First-principles data

[r²SCAN+rVV10] Y/V-codoped Hf0.5Zr0.5O2 in the antipolar Pbca phase, 9.38 cation% Y and 9.38 cation% V, σ = 0, single SQS configuration, Hf13Zr13Y3V3O64 (remark: not checked against measurements): shortest pseudocubic lattice parameter = 5.001 Å, length of the middle pseudocubic axis = 5.067 Å, longest pseudocubic axis = 5.229 Å
[r²SCAN] polar orthorhombic (Pca21) HfO2 with Sn on 6.25% of the cation sites, clamped to the polar phase's (001) plane at -2% biaxial strain, in its own lowest orientation, one quasi-random Hf30Sn2O64 cell (remark: not checked against measurements): shortest pseudocubic lattice parameter = 4.927 Å, length of the middle pseudocubic axis = 5.150 Å, longest pseudocubic axis = 5.273 Å